DFT results

Calculations on Cr5Ir (space group Cmmm, #65) with r2SCAN meta-GGA yield a total DOS at the Fermi energy calculated with SOC of 0.65 per eV per atom and a binding energy per atom relative to free atoms (SOC included) of 3.99 eV per atom. With r2SCAN meta-GGA, we obtain for U2Cu2As3O (space group P4/nmm, #129) a total DOS at the Fermi energy calculated with SOC of 0.40 per eV per atom. Calculations on Ca2InSn (space group P4/mmm, #123) with r2SCAN meta-GGA yield a total DOS at the Fermi energy calculated with SOC of 0.45 per eV per atom. Calculations on Co3SnN (space group Fd-3m, #227) with r2SCAN meta-GGA yield a total DOS at the Fermi energy calculated with SOC of 0.38 per eV per atom. With r2SCAN meta-GGA, we obtain for Y2Ni3PtGe4 (space group P-4m2, #115) a total DOS at the Fermi energy calculated with SOC of 0.42 per eV per atom. With r2SCAN meta-GGA, we obtain for V2Ni6Pt (space group C2/m, #12) a total DOS at the Fermi energy calculated with SOC of 0.85 per eV per atom and a binding energy per atom relative to free atoms (SOC included) of 4.88 eV per atom. With r2SCAN meta-GGA, we obtain for Pd13Bi3 (space group Amm2, #38) a total DOS at the Fermi energy calculated with SOC of 0.44 per eV per atom. Calculations on SrSn4Se8 (space group R-3m, #166) with r²SCAN+rVV10 yield a total DOS at the Fermi energy calculated with SOC of 0.41 per eV per atom. With r2SCAN meta-GGA, we obtain for PtCu6Au5 (space group Immm, #71) a total DOS at the Fermi energy calculated with SOC of 0.24 per eV per atom. With r2SCAN meta-GGA, we obtain for Mn2Pd9Bi (space group P4/mmm, #123) a total DOS at the Fermi energy calculated with SOC of 0.64 per eV per atom. With r2SCAN meta-GGA, we obtain for IrPtP (space group F-43m) a total DOS at the Fermi energy calculated with SOC of 0.49 per eV per atom and a binding energy per atom relative to free atoms (SOC included) of 5.30 eV per atom. With r2SCAN meta-GGA, we obtain for InSn4 (space group Cmmm, #65) a total DOS at the Fermi energy calculated with SOC of 0.48 per eV per atom.